DFT results

DFT (r2SCAN) run on Al-for-Ru substitution at the Σ5 (310)[001] symmetric tilt grain boundary in RuAl of CsCl type, one antisite atom per 0.84 nm² (remark: not checked against measurements) finished: solute binding energy at the most stable site relative to a substitutional site in bulk RuAl, negative if bound = -1.10 eV
RPBE run on Si substituting for Ru at the coincidence interface of RuAl(110) with N-terminated TiN(111), one solute atom per 1.64 nm², matched at 13:21 surface cells, rotated by 11.3°, TiN strained by 1.7% and -1.2% (remark: not checked against measurements; an idealized interface, with no sites tried inside the TiN) finished: solute binding energy at the most stable site relative to a substitutional site in bulk RuAl, negative if bound = -1.30 eV
DFT (r2SCAN) run on P substituting for Ru at the RuAl(110)/Si-terminated 3C-SiC(111) coincidence interface, substituting on the most compressed Ru site, one solute atom per 1.64 nm², matched at 13:20 surface cells, rotated by 16.1°, SiC strained by 0.8% and -1.3% (remark: not checked against measurements; an idealized interface, with no sites tried inside the SiC; the host has moments that may be an artifact) finished: bulk-to-segregation-site energy difference for the solute, substitutional in bulk RuAl as reference (negative = exothermic segregation) = -0.07 eV
DFT (PBEsol) run on Mn substituting for Ru at the metastable form of the coincidence interface of RuAl(110) with O-terminated α-quartz SiO2(0001), one solute atom per 1.26 nm², matched at 10:6 surface cells, rotated by 0°, SiO2 strained by 1.1% and -1% (remark: not checked against measurements; an idealized interface, with no sites tried inside the SiO2; the partner has distorted; the clean interface may be only metastable; the interface was relaxed in a higher electronic state) finished: solute binding energy at the most stable site relative to a substitutional site in bulk RuAl, negative if bound = -1.49 eV